Simulation summary

triclinic BaO7P2Zn(0 1 0) slab (space group P-1), top layer ZnO2, then O, from the bulk band edges
functional: DFT-HSE06
electron affinity (EA): 1.59 eV

monoclinic Cs2GeSe4(0 0 1) slab (space group C2/m), top layer Se, then Cs, from the bulk band edges
functional: DFT-HSE06
electron affinity (EA): 2.42 eV

orthorhombic CaO3Sn(1 2 1) slab (space group Imma), top layer 2 O, then O, from the bulk band edges
functional: DFT-HSE06
electron affinity (EA): 3.59 eV

monoclinic Bi2Ca2O2S3(2 0 -1) slab (space group C2/m), top layer S, then Bi, from the bulk band edges
functional: DFT-r2SCAN
electron affinity (EA): 3.06 eV

K2Pb(OH)6 (space group R-3), (0001) surface, ending in 3 H over 3 O, from the bulk band edges
functional: DFT-HSE06
electron affinity (EA): 2.53 eV

SrGeO3 (space group Pm-3m), (100) surface, ending in GeO2 over SrO, from the bulk band edges
functional: DFT-HSE06
electron affinity (EA): 5.38 eV

AlVO4 (space group I-4), (100) surface, ending in half a plane of O over O, from the bulk band edges
functional: DFT-r2SCAN
electron affinity (EA): 5.06 eV

monoclinic PbSe3(0 0 1) slab (space group P21/m), top layer Se, then Pb, from the bulk band edges
functional: r²SCAN+rVV10
electron affinity (EA): 4.54 eV

monoclinic Ga2Ge2O7(1 0 0) slab (space group P21/c), top layer O, then Ga, from the bulk band edges
functional: DFT-r2SCAN
electron affinity (EA): 5.61 eV

triclinic C12H24MgO2(0 0 1) slab (space group P-1), top layer H, then H, H2C, 3 H, C, H, H2C, H, C, H2C, C, O, MgO, HC, H2C2 and 2 H, from the bulk band edges
functional: DFT-HSE06
electron affinity (EA): -0.17 eV

WSi2O6 (space group C2/c), (100) surface, ending in 2 O over Si, from the bulk band edges
functional: r²SCAN+U
electron affinity (EA): 3.59 eV

triclinic C30H28Co2N6O10(0 0 1) slab (space group P-1), top layer N, then 2 H, from the bulk band edges
functional: DFT-HSE06
electron affinity (EA): 3.02 eV

monoclinic Au2P2Se6Tl2(1 0 0) slab (space group C2/m), top layer Tl, then Se and 2 Se, from the bulk band edges
functional: DFT-HSE06
electron affinity (EA): 3.58 eV

tetragonal GeMg2P4Sn(1 0 1) slab (space group I-4), top layer a half-occupied layer of P, then Mg, from the bulk band edges
functional: DFT-HSE06
electron affinity (EA): 3.60 eV

SnSbBS4 (space group P21), (100) surface, ending in half a plane of S over B, from the bulk band edges
functional: r²SCAN+rVV10
electron affinity (EA): 4.05 eV

cubic Pb7SnTe8(1 0 0) slab (space group Fm-3m), top layer Pb4Te4, then Pb3SnTe4, from the bulk band edges
functional: DFT-HSE06
electron affinity (EA): 3.51 eV

monoclinic La2N2Se(0 0 1) slab (space group C2/c), top layer a half-occupied layer of Se, then La, from the bulk band edges
functional: DFT-r2SCAN
electron affinity (EA): 1.60 eV

tetragonal Ga4GeSb2Te(1 1 0) slab (space group I-42m), top layer a half-occupied layer of Sb, then Ga, from the bulk band edges
functional: r²SCAN+rVV10
electron affinity (EA): 4.49 eV

cubic AgLi2Sb(3 3 1) slab (space group F-43m), top layer a half-occupied layer of Li, then Li and Sb, from the bulk band edges
functional: DFT-r2SCAN
electron affinity (EA): 2.63 eV

RbH2I3O9 (space group P1), (001) surface, ending in O (out of HO2) over H, from the bulk band edges
functional: DFT-HSE06
electron affinity (EA): 3.11 eV

rhombohedral Ba4HfO12Ru3(01-12) slab (space group R-3m), top layer BaO, then BaO2, from the bulk band edges
functional: DFT-r2SCAN
electron affinity (EA): 2.79 eV

orthorhombic AsO4P(1 0 0) slab (space group Pnma), top layer O (out of PO), then P (out of PO) and 2 O, from the bulk band edges
functional: r²SCAN+rVV10
electron affinity (EA): 4.23 eV

monoclinic La3O24Y13(2 1 -1) slab (space group C2), top layer 3 O, then 6 O, from the bulk band edges
functional: DFT-HSE06
electron affinity (EA): 1.22 eV

K3H5P4O14 (space group C2/c), (110) surface, ending in H (out of KHPO2) over half a plane of O, HPO, K, O, O, O, half a plane of O, HPO, KPO2 (out of KHPO2) and O, from the bulk band edges
functional: DFT-r2SCAN
electron affinity (EA): 0.61 eV

neighborite (F3MgNa), (0 1 0)-oriented surface, top layer F, then Mg, from the bulk band edges
functional: DFT-HSE06
electron affinity (EA): 0.31 eV

monoclinic F5MoSn(1 1 0) slab (space group C2/c), top layer Sn, then 2 F, from the bulk band edges
functional: DFT-HSE06
electron affinity (EA): 1.67 eV

orthorhombic BaFeN2(0 1 0) slab (space group Cmce), top layer Fe, then 2 N, from the bulk band edges
functional: DFT-r2SCAN
electron affinity (EA): 3.57 eV

orthorhombic Cl3NNd2(1 1 0) slab (space group Pbcn), top layer a half-occupied layer of Cl, then Cl, from the bulk band edges
functional: DFT-HSE06
remark: 4f levels left out
electron affinity (EA): 2.42 eV

cubic Ca6HfO8(1 0 0) slab (space group Fm-3m), top layer Ca2HfO4, then O, from the bulk band edges
functional: DFT-HSE06
electron affinity (EA): -0.09 eV

orthorhombic BNa2O5U(1 1 0) slab (space group Cmcm), top layer O, then O, from the bulk band edges
functional: r²SCAN+U
electron affinity (EA): 2.80 eV

orthorhombic B4S7Sn(1 0 0) slab (space group Pmn21), top layer a half-occupied layer of SnS, then BS2, from the bulk band edges
functional: DFT-r2SCAN
electron affinity (EA): 3.03 eV

tetragonal O5S2Tb2Ti2(0 0 1) slab (space group I4/mmm), top layer S, then Tb, from the bulk band edges
functional: DFT-HSE06
remark: 4f levels left out
electron affinity (EA): 4.94 eV